Calculated properties

compound  functional  partial atomic charge (Hirshfeld) on In in product 1 [e]  length of the hydrogen–hydrogen bond formed in the second reaction product [Å]  Mayer bond order of the newly formed hydrogen–hydrogen bond in the second product
gas-phase reaction between In(CH3)3 and atomic H yielding In(CH2)(CH3)2 and H2 by abstraction  ωB97X-D3(BJ)  0.58  0.76  1.00